Calculated properties

| Formula | Symmetry | Case | Theory | Formation energy of interstitial H⁺ at the valence band maximum (HSE06, relative to H2 gas) [eV] |
|---|---|---|---|---|
| CdIn4Sb4Se | R3m | interstitial H | the study of a defect in HSE06 (with r2SCAN+rVV10's lattice and size correction) | 1.25 |